First-principles data

With VASP (PBEsol, Makov-Payne), we obtain for V$_{O3}$ (threefold site) adjacent to Nb and Sc in HfO$_{2}$ with Δμ(O) = −4 eV a depth of the first electron of 1.66 eV, a relaxation energy of the first electron of 0.907 eV, an optical depth of the first electron of 2.56 eV, a correlation energy U of 0.368 eV and a binding energy of 0.600 eV.